Simulation summary

Formula  Space group  Case  Functional  Remark  Formation energy [eV]
CaPt2ZnSi  No. 129  neutral native zinc interstitial, 30-atom cell, chemical potentials of the pure elements  HSE  doubtful: it includes the strain energy of another functional's geometry  1.85
Sr2RhCoSi2  No. 115  neutral antisite cobalt on the silicon sublattice, 24-atom cell, chemical potentials of the pure elements  r²SCAN  -  3.02
Pt2BiSb  No. 187  neutral bismuth-site vacancy, 32-atom cell, chemical potentials of the pure elements  GGA-PBEsol  -  2.17
CaCu8As4  I4/m  neutral As-on-Cu antisite (9-fold site), 26-atom cell, from the pure elements  GGA-PBEsol  doubtful: it relaxed to a cell whose proportions differ from the given one's by over 8%  1.17
Ga5Al3N6As2  P3m1  neutral As vacancy (next to 4 Ga), 48-atom cell, from the pure elements  SCAN+rVV10  doubtful: it includes the strain energy of another functional's geometry  -2.20
Hf2CoNi2Si4  P3m1  neutral Si interstitial, 36-atom cell, from the pure elements  SevenNet-0 (machine-learned potential)  doubtful: it relaxed to a cell whose proportions differ from the given one's by over 8%  -1.24
CdZn3S2Te2  No. 6  neutral sulfur-site vacancy (next to 2 Cd and 2 Zn), 32-atom cell, chemical potentials of the pure elements  BLYP  doubtful: it includes the strain energy of another functional's geometry  1.99
ordered InP0.75Sb0.25  No. 160  neutral phosphorus-site vacancy (site 3 of 3), 32-atom cell, chemical potentials of the pure elements  r²SCAN  -  2.15
HgZnSe2  Pmn21  neutral F interstitial, 32-atom cell, from the pure elements  PET-MAD-S 1.6+D3(BJ) (machine-learned potential)  -  -1.99
Sr7In3O2  No. 10  neutral indium-site vacancy (next to 12 Sr), 24-atom cell, chemical potentials of the pure elements  HSE  doubtful: it includes the strain energy of another functional's geometry  2.52
HfTi2NbN4  P4mm  neutral Ti-on-Nb antisite, 32-atom cell, from the pure elements  optPBE-vdW  doubtful: it includes the strain energy of another functional's geometry  -1.57
YSc3Al2N6  P-3m1  neutral N vacancy (next to 3 Al and 3 Y), 48-atom cell, from the pure elements  BEEF-vdW  -  3.10
Ag3MnP2O8  P-1  neutral O vacancy (site 1 of 4), 42-atom cell, from the pure elements  HSE  -  4.04
CaLa2Se4  No. 10  neutral lanthanum-site vacancy (site 2 of 2), 28-atom cell, chemical potentials of the pure elements  r²SCAN  -  9.30
MnPt3O6  No. 65  neutral platinum-site vacancy (6-fold site), 30-atom cell, chemical potentials of the pure elements  HSE  not the ground state; doubtful: it includes the strain energy of another functional's geometry  3.88
ZnInGaSe3Te  No. 1  neutral antisite gallium on the tellurium sublattice, 35-atom cell, chemical potentials of the pure elements  r²SCAN  -  2.26
CdHgZnS3  No. 25  neutral hydrogen at an interstitial site, 24-atom cell, chemical potentials of the pure elements  HSE  doubtful: it includes the strain energy of another functional's geometry  1.85
VNbMo2O10  No. 99  neutral carbon at an interstitial site, 28-atom cell, chemical potentials of the pure elements  HSE  doubtful: it includes the strain energy of another functional's geometry  4.26
CdHgZn2S4  No. 6  neutral antisite zinc on the cadmium sublattice, 32-atom cell, chemical potentials of the pure elements  r²SCAN  -  -0.41
ordered GaP0.875As0.125  No. 42  neutral phosphorus-site vacancy (site 2 of 3), 32-atom cell, chemical potentials of the pure elements  PET-OMAD-S (machine-learned potential)  -  2.98
Nb3MoS7Se  No. 160  neutral native selenium interstitial, 36-atom cell, chemical potentials of the pure elements  HSE  doubtful: it includes the strain energy of another functional's geometry  2.21
BaPbO3  No. 74  neutral antisite lead on the barium sublattice, 30-atom cell, chemical potentials of the pure elements  GGA-PBEsol  -  4.06
In2GaTe3  No. 164  neutral antisite tellurium on the gallium sublattice, 24-atom cell, chemical potentials of the pure elements  PET-MAD-S 1.6 (machine-learned potential)  -  0.97
Ga3AlPAs3  P3m1  neutral Ga-on-P antisite, 32-atom cell, from the pure elements  r²SCAN  doubtful  2.30
Ti7CuAl6  No. 10  neutral titanium-site vacancy (site 2 of 4), 28-atom cell, chemical potentials of the pure elements  r2SCAN+rVV10  doubtful: it includes the strain energy of another functional's geometry  2.13
GaAl2PSb2  P1  neutral P-on-Sb antisite (site 2 of 4), 24-atom cell, from the pure elements  r2SCAN+D3(BJ)  doubtful: it includes the strain energy of another functional's geometry  -0.75
Sc3ZrSb2  No. 115  neutral antisite zirconium on the antimony sublattice, 24-atom cell, chemical potentials of the pure elements  r²SCAN  -  4.20
SnGe4SiN8  No. 82  neutral nitrogen-site vacancy (next to 2 Ge and 1 Si), 28-atom cell, chemical potentials of the pure elements  MACE-MPA-0 (machine-learned potential)  -  2.08
AsS  P212121  neutral As interstitial, 32-atom cell, As-rich  DFT-LDA  doubtful: it includes the strain energy of another functional's geometry  0.51
Ca8Pt5Au  I-4  neutral Pt vacancy (site 1 of 2), 28-atom cell, from the pure elements  r²SCAN  -  1.51
V6IrAl  No. 200  neutral hydrogen at an interstitial site, 32-atom cell, chemical potentials of the pure elements  r²SCAN  -  -0.10
Sc2InAl3N6  P-3m1  neutral In-on-Sc antisite, 48-atom cell, from the pure elements  PET-OMat-S (machine-learned potential)  -  4.87